* CsBa2GaTe4 in Pnma: r2SCAN+rVV10 calculated energy gap 2.17 eV
* Cs2CuCdGaS4 in Ima2: r²SCAN calculated energy gap 2.11 eV
* ZnSb2O4 in P42/mbc: r2SCAN+rVV10 calculated energy gap 2.90 eV
* chalcopyrite MgSiP2 in I-42d: r2SCANh calculated energy gap 2.08 eV; vs measured: band gap = 2.03 eV (chalcopyrite, 298 K, pseudodirect, E perpendicular to c, photoconductivity)
* BiInS2 in I-42d: r2SCAN+rVV10 (remark: without spin-orbit coupling) calculated energy gap 0.00 eV
* Cs3CuSnTe4 in P212121: HSE06 calculated energy gap 1.81 eV
* Ba10ThTe24 in P422: HSE06 calculated energy gap 0.82 eV
* AlSiAs in P3m1: r²SCAN calculated energy gap 1.32 eV